[r2SCAN+rVV10] fluorinated monoclinic ZrO2(-111) surface at a F coverage of 18.0 nm⁻², reaction Zr(NH3)* + 4 F* → Zr vacancy + ZrF4(NH3)(g) at a top Zr atom (originally bonded to already come out onto the surface, 6.4 Å from its site, and has 6 F), 1.33 nm² supercell with the surface rebuilt (remark: not checked against measurements; includes a rearrangement of the surface; the surface has many rebuilt forms, and lower ones may exist; the surface is metastable, as it has a lower form): ΔE_des of the etch product = 2.93 eV
[r2SCAN+rVV10//rev-vdW-DF2] the reaction CNH* → NH* + C* on Si-terminated Mo3Si(110) (remark: not checked against measurements): ΔrE for separately adsorbed species = -0.01 eV
[r2SCAN + harmonic transition-state theory] a Si dangling bond (backed by three Si) near the interface of SiO2 on Si(001) (model 3), 0.8 Å into the Si from interface 2, total charge +1, reaction: Si-H + H on an anion → bare Si + H2 (remark: one path at one site in one model; the H2 is bound to the site; the reactants have a lower arrangement; only H's modes are counted; no tunnelling; the same calculation in HSE06 missed its lab check): forward H/D kinetic isotope effect at 125 °C = 2.9, forward H/D kinetic isotope effect at 400 °C = 2.0
[HSE06 on r2SCAN geometries] amorphous InZnO_x (In/Zn = 1/3), Zn atom (bonded to 4 O at 1.89 to 2.05 Å), quenched structure 4, no defects (remark: such values missed their lab check; a learned potential made the glass): ⁶⁷Zn C_Q = 24.3 MHz
[DFT-r2SCAN] amorphous InGaZnO4 of low density (5.53 g/cm³), O atom (bonded to 2 In and 2 Zn; 2.81 Å from the defect) at an O vacancy holding one H (charge -1; as H on metal; the missing O was bonded to 1 Ga and 2 Zn; nearest metals Ga at 1.8 Å, Zn at 2.1 Å, Zn at 2.6 Å, In at 2.9 Å and Ga at 3.1 Å) (remark: not checked against measurements; a learned potential made the glass; the structure isn't a minimum in HSE06; it may ionize in a larger cell; metals trap two of the electrons, and in HSE06 such forms are almost never as stable as charge +1; includes a lasting rearrangement of the glass; without the cell's charged background, about 0.2 eV higher per unit of positive charge; with the core hole its sign may differ): initial-state chemical shift of the O 1s binding energy from its mean in the defect-free film = 0.54 eV, O 1s BE shift (initial state only, same atom, defective minus pristine) = 0.02 eV
[CCSD(T)//ωB97X-D3(BJ)] addition reaction WOCl4 + CH3OH → W(CH3O)(OH)Cl4 in the gas phase (remark: not checked against measurements): molar reaction enthalpy ΔrH at T = 298 K = -22.0 kJ mol⁻¹
[RPBE ΔSCF on r2SCAN+rVV10 geometries] p(2×1)-O/Mo(110) (0.5 ML, threefold hollow), C atom (in CH3; bonded to 3 H, and to 3 Mo of the surface) of reacted HfCp2Me2 (split into C11H13Hf (on O) and CH3 (on Mo)), surface concentration Γ = 0.89 nm⁻² (remark: not checked against measurements; other products may be lower): core-level C 1s binding-energy shift (relative to C bonded to 3 H and Hf in gaseous HfCp2Me2, after adding the adsorbate-free surface's work function) = 0.45 eV
[PBEsol + transition-state theory with r2SCAN vibrations] the Si vacancy on Si-terminated C54 TiSi2(111), top atoms shifted to the lowest form found in the cut's own cell, with a the shortest axis and c the longest (remark: the same calculation in r2SCAN missed its lab check on pure metals' adatoms; its lowest form is 2 × Si vacancy plus Si adatom; a lower path may exist; a lower form of the defect may exist; the path runs obliquely to this direction): log10 D_defect (cm²/s) at 300 °C, ∥ [-110] = -9.7, common logarithm of the surface mass-transport product δD (cm³/s) for diffusion along [-110] in stoichiometric material at 100 °C = -29.1, common logarithm of the surface mass-transport product δD (cm³/s) for diffusion along [-110] in stoichiometric material at 300 °C = -22.6, common logarithm of the surface mass-transport product δD (cm³/s) for diffusion along [-110] in stoichiometric material at 400 °C = -20.8